Simulation summary

intermetallic Pd$_3$La$_3$TlGa$_2$ (P3), using the Mg$_3$La$_3$TlGa$_2$ cell parameters | PBE | density of states within about 0.2 eV of the Fermi level 0.986 states/eV per atom